Relaxed structures from a DFT study of an ordered monolayer of the phosphonic acid C18H39O3P (R-PO(OH)2 → RPO3H* + ½ H2, R = octadecyl) on bare Co(0001)

They can include metastable forms, forms that only their symmetry keeps from distorting, and reference structures, such as a clean host or a free molecule. Many lattices were held, and may come from another functional. Learned potentials proposed many of the starting structures, and made any amorphous part.

A slab (18 C, 16 Co, 38 H, 3 O and 1 P atoms, net moment 26.9 μB), relaxed in rev-vdW-DF2 with the first 8 atoms held:
76
Lattice="2.4633 4.2666 0 -4.9267 0 0 0 0 54" pbc="T T F"
Co -2.463 1.422 1
Co 0 1.422 1
Co -1.232 3.555 1
Co 1.232 3.555 1
Co -3.695 0.711 3.001
Co -1.232 0.711 3.001
Co -2.463 2.844 3.001
Co 0 2.844 3.001
Co -2.458 1.413 5.04
Co -1.218 3.579 5.032
Co 1.239 3.56 5.018
Co -0.001 1.42 5.055
Co -2.43 2.838 6.905
Co 0.005 2.85 6.944
Co -1.242 0.68 6.996
Co -3.7 0.744 7.051
O -1.308 0.049 8.887
O -3.836 0.95 9.124
H -2.641 2.085 9.586
P -0.004 0.042 9.691
O -1.94 2.794 9.759
C -0.355 0.507 11.397
H -0.746 1.535 11.356
H 0.229 3.696 11.4
H -4.329 0.533 11.955
C 1.106 3.823 12.063
H 1.564 2.821 12.159
H -2.296 1.031 13.343
C -1.811 0.04 13.44
H -1.19 3.172 13.487
H -0.925 0.202 14.086
C -0.304 3.338 14.131
H 0.185 2.348 14.226
H -3.718 0.533 15.415
C -0.76 3.813 15.51
H -2.595 2.668 15.561
C -1.708 2.837 16.203
H 0.127 3.982 16.151
H -1.212 1.851 16.297
H -0.199 0.026 17.491
H 0.931 2.155 17.63
C -2.165 3.307 17.584
H -1.28 3.477 18.226
C -3.112 2.329 18.275
H -2.614 1.345 18.373
H 0.853 3.787 19.554
H -0.479 1.65 19.696
C 1.351 2.802 19.652
C 0.402 1.826 20.344
H -2.693 2.977 20.297
H -4.027 0.842 20.446
H -0.563 3.288 21.615
C -0.065 2.303 21.718
H -1.895 1.15 21.768
C -1.013 1.329 22.413
H 0.817 2.482 22.364
H -0.514 0.345 22.519
H -1.975 2.796 23.681
H -3.309 0.662 23.85
C -1.477 1.812 23.787
H -0.594 1.993 24.43
C -2.423 0.842 24.49
H 0.538 4.125 24.597
H -3.379 2.313 25.756
C -2.877 1.332 25.864
H -4.707 0.178 25.958
H -1.988 1.519 26.497
C -3.813 0.363 26.584
H -0.848 3.647 26.687
H 0.164 1.83 27.854
C -4.25 0.856 27.964
H 1.314 3.939 28.105
H -3.354 1.055 28.579
C 2.225 4.141 28.692
H -2.194 3.176 28.856
H -0.549 0.261 29.675

A slab (18 C, 16 Co, 38 H, 3 O and 1 P atoms, net moment 26.6 μB), relaxed in rev-vdW-DF2 with the first 8 atoms held:
76
Lattice="-4.9267 0 0 0 -4.2666 0 0 0 54" pbc="T T F"
Co -2.463 -2.844 1
Co 0 -2.844 1
Co -3.695 -0.711 1
Co -1.232 -0.711 1
Co -3.695 -3.555 3.001
Co -1.232 -3.555 3.001
Co -2.463 -1.422 3.001
Co 0 -1.422 3.001
Co -4.918 -2.855 5.027
Co -2.486 -2.834 5.048
Co -1.245 -0.718 5.013
Co -3.682 -0.7 5.056
Co -1.235 -3.566 6.919
Co -4.922 -1.422 6.914
Co -2.429 -1.423 7.012
Co -3.723 -3.544 7.052
O -1.98 -1.145 8.926
O -3.811 -3.627 9.079
H -4.065 -2.386 9.846
P -3.02 -0.467 9.831
O -4.058 -1.509 10.402
H -1.711 -3.108 10.973
C -2.204 -4.045 11.289
H -1.397 -0.489 11.55
H -3.997 -3.173 12.143
C -3.164 -3.821 12.465
H -3.615 -0.521 12.751
H -1.985 -2.257 13.41
C -2.51 -3.189 13.697
H -1.733 -3.866 14.105
H -4.319 -2.201 14.324
C -3.564 -2.885 14.762
H -4.114 -3.817 14.998
H -2.471 -1.352 15.845
C -3.045 -2.274 16.063
H -4.904 -1.271 16.501
H -2.334 -2.97 16.55
C -4.197 -1.953 17.015
H -4.771 -2.881 17.209
H -3.208 -0.409 18.177
C -3.799 -1.33 18.352
H -0.752 -0.308 18.643
H -3.13 -2.02 18.904
C -0.096 -1.002 19.207
H -0.693 -1.924 19.35
H -4.112 -3.736 20.442
C -4.714 -0.39 20.572
H -1.688 -3.649 20.756
H -4.081 -1.087 21.157
C -1.056 -0.065 21.358
H -1.652 -0.99 21.483
H -0.199 -2.787 22.612
C -0.809 -3.704 22.729
H -2.709 -2.679 22.841
H -0.201 -0.126 23.347
C -2.102 -3.364 23.467
H -2.711 -0.016 23.579
H -1.273 -1.813 24.729
C -1.883 -2.731 24.84
H -3.783 -1.701 24.939
H -1.282 -3.417 25.468
C -3.183 -2.391 25.566
H -3.794 -3.308 25.672
H -2.346 -0.852 26.836
C -2.964 -1.764 26.942
H -4.852 -0.713 27.055
H -2.368 -2.458 27.566
C -4.259 -1.417 27.673
H -4.881 -2.327 27.771
H -3.398 -4.172 28.952
C -4.03 -0.806 29.056
H -0.994 -3.997 29.189
H -3.447 -1.515 29.673
C -0.397 -0.445 29.779
H -1.022 -1.337 29.945
H -0.201 -4.252 30.761

A slab (18 C, 16 Co, 38 H, 3 O and 1 P atoms, net moment 26.9 μB), relaxed in rev-vdW-DF2 with the first 8 atoms held:
76
Lattice="2.4633 4.2666 0 -4.9267 0 0 0 0 54" pbc="T T F"
Co -2.463 1.422 1
Co 0 1.422 1
Co -1.232 3.555 1
Co 1.232 3.555 1
Co -3.695 0.711 3.001
Co -1.232 0.711 3.001
Co -2.463 2.844 3.001
Co 0 2.844 3.001
Co -2.462 1.429 5.031
Co -0.007 1.435 5.025
Co -1.234 3.543 5.044
Co 1.243 3.544 5.047
Co -3.726 0.727 6.911
Co -1.227 0.713 6.946
Co -2.445 2.821 7.04
Co 0.021 2.879 7.001
O 0.116 3.521 8.902
O -2.291 2.626 9.113
H -3.5 1.505 9.547
O -4.21 0.795 9.682
P -1.205 3.548 9.675
C -0.917 3.168 11.418
H -0.443 2.174 11.477
H -0.168 3.908 11.757
H 2.115 4.099 11.91
H -2.795 2.35 12.146
C -2.186 3.264 12.277
C -1.89 3.503 13.76
H -3.718 0.14 13.85
H -1.331 0.19 14.081
H -1.291 2.668 14.174
H 1.176 2.769 14.602
C 1.769 3.705 14.589
H 0.186 0.826 15.991
C 2.029 4.175 16.021
H -2.335 0.913 16.207
H -2.297 3.421 16.566
C -1.719 0.202 16.793
H 0.14 3.543 16.872
H -0.872 1.7 18.102
C -1.483 0.779 18.188
H -3.387 1.793 18.317
H -0.878 0.072 18.787
C -2.775 1.104 18.933
H -3.38 0.182 19.041
H -1.941 2.648 20.198
C -2.547 1.727 20.31
H 0.472 2.741 20.417
H -1.939 1.041 20.93
C 1.085 2.065 21.045
H 0.482 1.143 21.168
H 1.916 3.629 22.288
C 1.31 2.709 22.412
H -0.595 3.73 22.51
H -3.008 2.033 23.043
C 0.015 3.055 23.142
H -0.59 2.136 23.269
H -1.62 0.358 24.381
C 0.24 3.704 24.507
H -4.13 0.458 24.61
H 0.85 3.03 25.138
C -1.056 4.048 25.239
H -1.66 3.127 25.363
H -2.692 1.348 26.481
C -3.29 0.424 26.606
H -0.273 1.435 26.736
H -0.208 4.015 27.228
C 0.346 0.755 27.353
H 2.21 4.098 27.474
H 1.174 2.316 28.595
C 0.586 1.388 28.724
H -1.35 2.379 28.899
H -3.709 0.713 29.329
C -0.704 1.698 29.479
H -1.282 0.779 29.669
H -0.501 2.173 30.452

A slab (18 C, 16 Co, 38 H, 3 O and 1 P atoms, net moment 26.6 μB), relaxed in rev-vdW-DF2 with the first 8 atoms held:
76
Lattice="-4.9267 0 0 0 -4.2666 0 0 0 54" pbc="T T F"
Co -2.463 -2.844 1
Co 0 -2.844 1
Co -3.695 -0.711 1
Co -1.232 -0.711 1
Co -3.695 -3.555 3.001
Co -1.232 -3.555 3.001
Co -2.463 -1.422 3.001
Co 0 -1.422 3.001
Co -2.449 -2.855 5.035
Co -0.014 -2.848 5.047
Co -3.697 -0.706 5.022
Co -1.226 -0.706 5.041
Co -2.457 -1.418 6.932
Co -1.238 -3.59 7.048
Co -3.682 -3.535 6.956
Co -4.91 -1.426 6.965
O -4.052 -2.118 8.682
O -1.022 -3.756 9.151
P -0.059 -2.717 9.773
H -1.042 -0.738 9.895
O -0.904 -1.597 10.482
H -3.463 -0.058 10.581
C -3.901 -3.412 11.027
H -3.07 -2.685 11.097
C -4.478 -3.698 12.418
H -0.37 -0.166 12.351
H -4.908 -2.771 12.842
H -2.884 -0.828 12.843
C -3.375 -4.231 13.336
H -2.586 -3.46 13.439
H -4.597 -1.201 14.63
C -3.848 -0.391 14.725
H -2.136 -1.662 15.058
H -4.37 -3.816 15.221
C -2.684 -0.863 15.596
H -1.961 -0.031 15.711
H -3.769 -2.236 16.877
C -3.074 -1.38 16.98
H -1.281 -2.559 17.22
H -3.635 -0.597 17.528
C -1.854 -1.804 17.796
H -1.175 -0.936 17.907
H -2.829 -3.258 19.074
C -2.171 -2.373 19.178
H -0.326 -3.484 19.351
H -2.751 -1.631 19.761
C -0.912 -2.76 19.952
H -0.264 -1.868 20.06
H -1.818 -4.259 21.227
C -1.18 -3.359 21.331
H -4.236 -0.168 21.458
H -1.767 -2.641 21.938
C -4.825 -3.725 22.075
H -4.193 -2.822 22.177
H -0.762 -0.976 23.356
C -0.133 -0.07 23.455
H -3.178 -1.129 23.554
H -0.718 -3.629 24.075
C -3.763 -0.426 24.179
H -3.138 -3.785 24.276
H -4.602 -1.952 25.467
H -2.093 -2.098 25.649
C -3.978 -1.042 25.561
H -4.563 -0.34 26.187
C -2.675 -1.392 26.275
H -2.05 -0.481 26.359
H -3.497 -2.909 27.584
H -0.993 -3.053 27.743
C -2.875 -1.996 27.664
H -3.454 -1.291 28.291
C -1.564 -2.34 28.369
H -0.938 -1.431 28.435
H -2.381 -3.842 29.725
C -1.767 -2.926 29.765
H -0.808 -3.186 30.241
H -2.285 -2.209 30.424

A slab (18 C, 20 Co, 38 H, 3 O and 1 P atoms, net moment 33 μB), relaxed in rev-vdW-DF2 with the first 10 atoms held:
80
Lattice="-6.1583 -2.1333 0 0 -4.2666 0 0 0 54" pbc="T T F"
Co -3.695 -4.978 1
Co -4.927 -2.844 1
Co -2.463 -2.844 1
Co 0 -2.844 1
Co -1.232 -0.711 1
Co -4.927 -5.689 3.001
Co -3.695 -3.555 3.001
Co -1.232 -3.555 3.001
Co -2.463 -1.422 3.001
Co 0 -1.422 3.001
Co -6.155 -4.97 5.036
Co -3.677 -4.993 5.039
Co -4.928 -2.847 5.019
Co -2.447 -2.836 5.035
Co -1.244 -0.714 5.064
Co -4.909 -5.67 6.948
Co -3.689 -3.574 6.923
Co -1.219 -3.557 6.974
Co -6.119 -3.527 6.982
Co -2.485 -1.471 7.061
O -0.353 -4.315 8.685
O -2.276 -1.666 9.144
P -1.296 -0.647 9.769
H -2.285 -2.943 9.913
H -5.885 -4.362 10.47
O -2.107 -3.784 10.497
H -4.809 -2.112 10.958
C -0.265 -1.43 11.012
C -5.426 -2.635 11.713
H -0.924 -1.928 11.743
H -3.971 -4.181 12.056
H -5.971 -6.127 12.28
C -4.51 -3.425 12.649
H -2.96 -1.922 12.65
H -5.122 -3.979 13.387
C -3.494 -2.555 13.385
H -1.922 -4.028 13.485
H -4.019 -1.852 14.059
C -2.477 -3.37 14.182
H -0.969 -1.822 14.29
H -3.011 -4.049 14.875
H -6.061 -6.12 15.033
C -1.489 -2.518 14.976
C -0.456 -3.342 15.743
H -2.043 -1.874 15.684
H -5.088 -3.946 15.852
H -0.979 -4.035 16.429
C -5.622 -4.63 16.539
H -4.065 -1.862 16.626
H -0.018 -1.841 17.238
C -4.607 -5.459 17.322
H -3.055 -3.954 17.401
H -5.142 -1.863 18.022
C -3.599 -4.616 18.102
H -2.058 -1.864 18.211
H -4.14 -3.939 18.79
C -2.595 -1.181 18.898
H -1.037 -3.949 18.969
H -3.14 -1.838 19.603
C -1.581 -4.607 19.673
H -0.032 -1.846 19.777
H -2.119 -3.927 20.36
C -0.579 -1.175 20.468
H -5.201 -6.054 20.574
H -1.126 -1.844 21.159
H -4.156 -3.945 21.328
C -5.736 -2.471 21.262
H -0.125 -3.949 21.966
C -4.72 -3.309 22.037
H -3.21 -1.768 22.202
H -5.256 -4.009 22.704
H -2.176 -3.964 22.892
C -3.739 -2.479 22.864
C -2.716 -3.328 23.618
H -4.304 -1.856 23.584
H -1.153 -1.811 23.786
H -3.25 -4.027 24.287
C -1.709 -2.514 24.429
H -0.973 -3.168 24.926
H -2.211 -1.919 25.209

A slab (18 C, 20 Co, 38 H, 3 O and 1 P atoms, net moment 33 μB), relaxed in rev-vdW-DF2 with the first 10 atoms held:
80
Lattice="-6.1583 -2.1333 0 0 -4.2666 0 0 0 54" pbc="T T F"
Co -3.695 -4.978 1
Co -4.927 -2.844 1
Co -2.463 -2.844 1
Co 0 -2.844 1
Co -1.232 -0.711 1
Co -4.927 -5.689 3.001
Co -3.695 -3.555 3.001
Co -1.232 -3.555 3.001
Co -2.463 -1.422 3.001
Co 0 -1.422 3.001
Co -6.155 -4.984 5.007
Co -4.915 -2.852 5.037
Co -1.244 -0.722 5.025
Co -3.674 -4.966 5.061
Co -2.484 -2.837 5.055
Co -4.94 -5.691 6.93
Co -1.213 -3.562 6.92
Co -0.003 -1.425 6.93
Co -3.729 -3.554 7.048
Co -2.434 -1.431 7.022
O -4.034 -3.776 9.021
O -2.304 -1.38 9.006
H -1.862 -2.547 9.687
P -2.903 -4.456 9.799
O -1.708 -3.481 10.129
H -4.871 -2.328 10.829
H -5.607 -5.018 11.083
C -3.466 -5.027 11.41
C -4.836 -5.702 11.479
H -2.672 -1.419 11.806
H -3.465 -4.127 12.051
H -0.458 -1.233 12.639
H -1.13 -3.864 12.701
C -5.151 -1.792 12.933
C -0.375 -0.26 13.164
H -4.375 -2.481 13.326
H -5.062 -5.14 13.546
H -2.824 -4.543 14.363
H -2.249 -1.939 14.53
C -0.693 -0.429 14.65
C -2.113 -0.913 14.926
H -6.121 -3.254 15.118
H -0.547 -3.72 15.153
H -4.61 -4.999 16.005
H -4.062 -2.369 16.378
C -2.494 -0.872 16.404
C -3.933 -5.573 16.667
H -2.353 -4.106 16.779
H -1.798 -1.502 16.992
H -0.321 -3.134 17.655
C -4.373 -5.374 18.115
H -5.934 -2.607 18.143
C -5.817 -5.795 18.369
H -4.252 -4.306 18.384
H -3.699 -1.664 18.794
H -2.235 -3.281 19.316
C -0.131 -3.383 19.794
H -1.694 -0.611 19.837
C -1.577 -3.796 20.044
H -0.014 -2.303 20.011
H -5.628 -6.037 20.513
H -4.163 -3.369 21.004
H -3.627 -4.974 21.507
C -2.053 -3.491 21.461
C -3.501 -3.894 21.72
H -1.93 -2.409 21.665
H -1.395 -4.006 22.188
H -6.074 -3.444 22.746
C -3.955 -3.601 23.149
H -5.544 -5.068 23.187
C -5.401 -3.997 23.43
H -3.82 -2.522 23.362
H -3.289 -4.13 23.857
H -1.801 -1.445 24.483
C -5.823 -3.743 24.877
H -1.281 -3.071 24.963
H -5.667 -2.675 25.119
C -1.117 -1.997 25.148
H -5.153 -4.308 25.553
H -1.412 -1.784 26.187

A slab (18 C, 20 Co, 38 H, 3 O and 1 P atoms, net moment 33 μB), relaxed in rev-vdW-DF2 with the first 10 atoms held:
80
Lattice="-6.1583 -2.1333 0 0 -4.2666 0 0 0 54" pbc="T T F"
Co -3.695 -4.978 1
Co -4.927 -2.844 1
Co -2.463 -2.844 1
Co 0 -2.844 1
Co -1.232 -0.711 1
Co -4.927 -5.689 3.001
Co -3.695 -3.555 3.001
Co -1.232 -3.555 3.001
Co -2.463 -1.422 3.001
Co 0 -1.422 3.001
Co -3.688 -4.985 5.008
Co -4.933 -2.854 5.037
Co -2.444 -2.859 5.027
Co -0.011 -2.835 5.064
Co -1.202 -0.705 5.058
Co -4.906 -5.693 6.934
Co -3.686 -3.562 6.932
Co -2.478 -1.433 6.92
Co -1.258 -3.567 7.03
Co -6.12 -3.557 7.059
O -5.836 -3.77 9.037
O -1.405 -3.507 9.015
H -1.857 -4.679 9.698
P -0.811 -2.318 9.813
O -2.008 -1.344 10.143
H -4.989 -2.307 10.858
H -4.271 -4.993 11.138
C -0.259 -2.891 11.43
C -5.042 -5.687 11.515
H -1.051 -3.566 11.806
H -0.285 -1.999 12.081
H -3.264 -3.335 12.619
H -2.598 -1.71 12.816
C -4.745 -1.795 12.969
C -3.367 -2.402 13.207
H -5.523 -2.494 13.339
H -4.846 -5.155 13.599
H -1.573 -4.203 14.447
H -0.951 -2.549 14.552
C -3.103 -2.684 14.686
C -1.71 -3.237 14.975
H -3.868 -3.385 15.074
H -3.241 -1.745 15.259
H -5.451 -5.354 16.27
H -6.008 -2.763 16.314
C -1.434 -3.422 16.466
C -0.015 -3.899 16.767
H -2.167 -4.133 16.898
H -1.608 -2.458 16.985
H -3.721 -1.602 17.994
H -4.254 -3.277 18.186
C -5.855 -6.083 18.26
C -4.421 -2.248 18.562
H -6.03 -5.081 18.7
H -0.406 -0.364 18.771
H -1.943 -1.945 19.738
H -2.448 -3.613 20.032
C -4.07 -2.176 20.047
H -4.254 -5.413 20.412
C -2.625 -2.567 20.352
H -4.758 -2.827 20.623
H -0.129 -2.191 21.504
C -2.256 -2.409 21.825
H -0.638 -3.847 21.851
C -0.811 -2.791 22.138
H -2.433 -1.36 22.135
H -2.94 -3.022 22.444
H -4.468 -4.509 23.31
C -0.441 -2.594 23.606
H -4.981 -1.898 23.649
C -5.158 -5.109 23.935
H -0.613 -1.536 23.888
H -1.129 -3.188 24.239
H -2.655 -4.679 25.13
C -4.804 -4.916 25.41
H -3.155 -2.076 25.494
C -3.357 -5.285 25.728
H -4.993 -3.863 25.692
H -5.491 -5.523 26.029
H -3.117 -5.124 26.791

A slab (18 C, 24 Co, 38 H, 3 O and 1 P atoms, net moment 39.4 μB), relaxed in rev-vdW-DF2 with the first 12 atoms held:
84
Lattice="-7.39 0 0 0 -4.2666 0 0 0 54" pbc="T T F"
Co -4.927 -2.844 1
Co -2.463 -2.844 1
Co 0 -2.844 1
Co -6.158 -0.711 1
Co -3.695 -0.711 1
Co -1.232 -0.711 1
Co -6.158 -3.555 3.001
Co -3.695 -3.555 3.001
Co -1.232 -3.555 3.001
Co -4.927 -1.422 3.001
Co -2.463 -1.422 3.001
Co 0 -1.422 3.001
Co -4.932 -2.854 5.027
Co -2.452 -2.858 5.04
Co -6.172 -0.726 5.041
Co -3.699 -0.722 5.021
Co -0.021 -2.844 5.061
Co -1.218 -0.706 5.066
Co -6.134 -3.571 6.948
Co -2.489 -1.423 6.939
Co -3.711 -3.562 6.955
Co -7.359 -1.431 7.03
Co -4.902 -1.43 6.958
Co -1.266 -3.547 7.053
O -6.981 -1.183 8.959
O -1.323 -3.577 9.059
H -1.715 -2.377 9.807
P -0.652 -0.481 9.82
O -1.794 -1.461 10.288
H -5.91 -2.665 10.505
H -5.206 -0.01 10.681
C -5.875 -3.546 11.171
C -7.271 -4.158 11.332
H -0.579 -3.441 11.802
H -3.911 -1.663 11.858
H -3.224 -3.275 12.032
H -7.224 -0.767 12.004
C -5.32 -3.164 12.542
C -3.923 -2.558 12.507
H -6.014 -2.448 13.029
H -5.316 -4.06 13.193
H -2.065 -0.634 13.285
H -1.315 -2.226 13.438
C -3.424 -2.193 13.904
C -2.045 -1.542 13.916
H -4.151 -1.505 14.38
H -3.411 -3.101 14.539
H -0.177 -3.904 14.689
H -6.836 -1.239 14.847
C -1.555 -1.185 15.316
C -0.168 -0.546 15.323
H -2.279 -0.494 15.793
H -1.546 -2.095 15.947
H -5.666 -2.921 16.086
H -4.951 -0.262 16.254
C -5.668 -3.826 16.725
C -7.062 -0.184 16.72
H -0.389 -3.75 17.193
H -7.062 -1.09 17.356
H -3.775 -1.934 17.502
H -3.063 -3.543 17.676
C -5.178 -3.463 18.124
C -3.783 -2.84 18.141
H -5.897 -2.76 18.591
H -5.185 -0.102 18.761
H -1.884 -0.957 18.95
H -1.185 -2.571 19.124
C -3.305 -2.479 19.546
C -1.906 -1.865 19.583
H -4.025 -1.774 20.006
H -3.324 -3.386 20.181
H -7.385 -0.011 20.402
H -6.706 -1.632 20.587
C -1.438 -1.513 20.995
C -0.031 -0.916 21.04
H -2.153 -0.8 21.451
H -1.472 -2.422 21.628
H -5.479 -3.334 21.839
H -4.802 -0.691 22.097
C -5.542 -4.232 22.476
C -6.951 -0.558 22.451
H -0.276 -4.109 22.899
H -6.987 -1.462 23.087
H -5.236 -3.945 23.494

A slab (18 C, 24 Co, 38 H, 3 O and 1 P atoms, net moment 39.5 μB), relaxed in rev-vdW-DF2 with the first 12 atoms held:
84
Lattice="-7.39 0 0 0 -4.2666 0 0 0 54" pbc="T T F"
Co -4.927 -2.844 1
Co -2.463 -2.844 1
Co 0 -2.844 1
Co -6.158 -0.711 1
Co -3.695 -0.711 1
Co -1.232 -0.711 1
Co -6.158 -3.555 3.001
Co -3.695 -3.555 3.001
Co -1.232 -3.555 3.001
Co -4.927 -1.422 3.001
Co -2.463 -1.422 3.001
Co 0 -1.422 3.001
Co -4.92 -2.855 5.023
Co -0.011 -2.86 5.038
Co -6.154 -0.721 5.017
Co -3.679 -0.727 5.037
Co -2.441 -2.842 5.059
Co -1.247 -0.706 5.066
Co -3.718 -3.57 6.942
Co -7.364 -1.426 6.935
Co -6.138 -3.562 6.951
Co -4.95 -1.431 6.952
Co -2.495 -1.432 7.038
Co -1.196 -3.552 7.056
O -2.834 -1.225 8.984
O -1.11 -3.614 9.068
H -0.707 -2.414 9.815
P -1.771 -0.519 9.838
O -0.621 -1.498 10.295
H -3.898 -2.712 10.566
H -4.598 -0.057 10.765
C -3.921 -3.588 11.238
C -2.519 -4.197 11.368
H -1.813 -3.477 11.823
H -5.882 -1.705 11.938
H -2.547 -0.803 12.046
H -6.561 -3.319 12.123
C -4.461 -3.196 12.615
C -5.863 -2.596 12.591
H -3.766 -2.473 13.089
H -4.455 -4.086 13.275
H -0.339 -0.672 13.372
H -1.084 -2.266 13.527
C -6.362 -2.226 13.989
C -0.355 -1.58 14.004
H -5.636 -1.534 14.462
H -6.371 -3.131 14.629
H -2.222 -3.934 14.786
H -2.958 -1.268 14.939
C -0.847 -1.221 15.406
C -2.234 -0.578 15.417
H -0.122 -0.532 15.884
H -0.859 -2.13 16.039
H -4.115 -2.94 16.184
H -4.844 -0.276 16.341
C -4.124 -3.848 16.819
C -2.734 -0.217 16.815
H -2.015 -3.79 17.294
H -2.744 -1.125 17.45
H -6.013 -1.947 17.593
H -6.736 -3.551 17.753
C -4.624 -3.486 18.217
C -6.016 -2.854 18.227
H -3.905 -2.79 18.693
H -4.629 -0.127 18.852
H -0.523 -0.964 19.024
H -1.232 -2.575 19.184
C -6.507 -2.496 19.63
C -0.513 -1.874 19.654
H -5.788 -1.796 20.099
H -6.5 -3.404 20.263
H -2.429 -0.016 20.456
H -3.114 -1.636 20.623
C -0.999 -1.525 21.061
C -2.404 -0.924 21.09
H -0.289 -0.814 21.529
H -0.975 -2.434 21.692
H -4.357 -3.343 21.879
H -5.037 -0.703 22.107
C -4.303 -4.248 22.505
C -2.894 -0.574 22.495
H -2.186 -4.127 22.957
H -2.867 -1.481 23.127
H -4.625 -3.973 23.522

A slab (18 C, 24 Co, 38 H, 3 O and 1 P atoms, net moment 39.8 μB), relaxed in rev-vdW-DF2 with the first 12 atoms held:
84
Lattice="-1.2317 6.3999 0 -4.9267 0 0 0 0 54" pbc="T T F"
Co -4.927 1.422 1
Co -2.463 1.422 1
Co -3.695 3.555 1
Co -1.232 3.555 1
Co -4.927 5.689 1
Co -2.463 5.689 1
Co -3.695 0.711 3.001
Co -1.232 0.711 3.001
Co -4.927 2.844 3.001
Co -2.463 2.844 3.001
Co -3.695 4.978 3.001
Co -1.232 4.978 3.001
Co -4.926 1.44 5.026
Co -2.461 1.421 5.004
Co -4.933 5.678 5.048
Co -2.457 5.671 5.042
Co -3.706 3.562 5.053
Co -1.213 3.562 5.064
Co -3.688 0.717 6.924
Co -1.237 0.722 6.921
Co -2.456 2.83 6.922
Co -4.911 2.805 7.047
Co -3.696 5.005 6.993
Co -1.244 4.993 7.041
O -4.768 2.735 9.078
O -1.267 4.901 9.177
O -3.74 5.115 9.187
H -2.743 4.894 9.364
P -4.939 4.14 9.639
C -4.84 4.051 11.437
H -1.771 6.286 11.46
H -3.898 3.504 11.632
H -4.223 6.122 11.658
H -0.729 3.388 11.775
C -4.857 5.389 12.188
C -1.317 5.987 12.424
H -1.881 1.721 12.81
H -4.282 1.559 12.911
H -1.976 5.214 12.865
H -4.379 5.229 13.172
C -4.933 0.79 13.366
C -1.35 1.412 13.732
H -1.993 0.647 14.205
H -5.516 3.387 14.201
H -3.12 3.503 14.175
H -4.42 0.483 14.299
C -1.217 2.609 14.675
C -2.555 3.218 15.085
H -1.819 5.215 15.475
H -4.342 5.301 15.532
H -0.665 2.298 15.584
H -3.17 2.45 15.59
C -2.414 4.439 15.993
C -3.75 5.033 16.429
H -1.78 0.633 16.797
H -4.297 0.731 16.853
H -1.826 4.162 16.891
H -4.341 4.259 16.956
C -3.607 6.262 17.324
C -3.712 0.461 17.754
H -2.965 2.457 18.132
H -0.553 2.58 18.174
H -3.019 5.996 18.224
H -5.541 6.09 18.277
C -3.568 1.689 18.652
C -4.904 2.294 19.076
H -4.145 4.279 19.483
H -1.734 4.407 19.513
H -2.989 1.416 19.555
H -0.585 1.522 19.585
C -4.756 3.508 19.991
C -1.162 4.118 20.416
H -5.327 6.103 20.837
H -2.915 6.226 20.814
H -4.181 3.218 20.892
H -1.774 3.346 20.921
C -5.948 5.332 21.335
C -2.363 5.946 21.731
H -0.388 1.552 22.162
H -5.395 5.041 22.248
H -2.98 5.178 22.23
C -0.995 0.766 22.641
H -1.978 1.201 22.884
H -0.503 0.499 23.59

A slab (18 C, 24 Co, 38 H, 3 O and 1 P atoms, net moment 39.9 μB), relaxed in rev-vdW-DF2 with the first 12 atoms held:
84
Lattice="-1.2317 6.3999 0 -4.9267 0 0 0 0 54" pbc="T T F"
Co -4.927 1.422 1
Co -2.463 1.422 1
Co -3.695 3.555 1
Co -1.232 3.555 1
Co -4.927 5.689 1
Co -2.463 5.689 1
Co -3.695 0.711 3.001
Co -1.232 0.711 3.001
Co -4.927 2.844 3.001
Co -2.463 2.844 3.001
Co -3.695 4.978 3.001
Co -1.232 4.978 3.001
Co -4.928 1.425 5.027
Co -3.684 3.546 5.047
Co -1.237 3.545 5.042
Co -4.923 5.689 5.021
Co -2.463 5.695 5.028
Co -2.46 1.434 5.073
Co -3.706 5 6.948
Co -1.227 4.969 6.941
Co -3.698 0.688 6.969
Co -1.241 0.687 6.992
Co -4.93 2.858 6.975
Co -2.463 2.887 7.076
O -4.722 1.516 8.585
O -2.674 2.948 9.125
H -2.539 0.05 9.327
P -3.637 1.895 9.659
O -2.892 0.549 10.116
H -5.589 4.016 10.215
C -5.029 3.819 11.147
C -4.498 2.382 11.153
H -4.186 4.531 11.176
H -0.402 1.662 11.255
H -2.056 5.766 11.569
H -3.82 2.215 12.009
H -1.882 3.34 12.264
C -1.023 4.033 12.348
C -1.539 5.459 12.5
H -5.607 6.147 12.617
H -2.255 0.982 12.978
H -5.42 3.739 13.277
H -3.357 4.935 13.552
C -2.488 5.609 13.689
C -1.755 0.635 13.903
H -0.89 1.31 14.052
H -3.705 2.563 14.388
H -1.981 5.258 14.61
H -3.583 0.102 14.934
C -2.713 0.771 15.085
C -3.204 2.199 15.307
H -2.335 2.869 15.457
H -5.165 4.116 15.773
H -2.214 0.409 16.006
H -5.028 1.662 16.343
C -4.163 2.338 16.488
C -4.663 3.765 16.697
H -3.798 4.441 16.841
H -1.706 5.678 17.165
H -3.662 1.986 17.412
H -1.557 3.225 17.736
C -5.621 3.904 17.878
C -1.2 5.33 18.088
H -5.265 6.009 18.231
H -1.953 0.833 18.577
H -5.118 3.556 18.802
H -3.016 4.779 19.129
C -2.156 5.461 19.272
C -1.436 0.483 19.492
H -0.576 1.167 19.63
H -3.414 2.38 20.018
H -1.648 5.111 20.193
H -4.471 6.32 20.546
C -2.379 0.602 20.688
C -2.892 2.02 20.928
H -2.034 2.704 21.071
H -4.859 3.94 21.47
H -1.86 0.243 21.599
H -4.692 1.451 21.979
C -3.833 2.131 22.128
C -4.334 3.556 22.361
H -3.495 4.242 22.566
H -3.311 1.767 23.032
H -5.031 3.612 23.212
